We ran rev-vdW-DF2 on the band of the bend of CH bonded to two C and Ru (mixed with the C-C stretch of CH bonded to two C and Ru; the 4th highest in wavenumber of 5 such; one mode per cell) at the reacting site before the step O-Ru(C5H5)* + H2O → O-Ru(OH)* + CpH (earlier: RuCp2 binds at O-H and loses Cp as CpH) on hydroxylated α-cristobalite SiO₂(101) (single silanols, 4.9 OH/nm²) (simulation cell of 1.6 nm²) (remark: such values missed their lab check in r2SCAN+rVV10) and found that its harmonic wavenumber is 963 cm-1.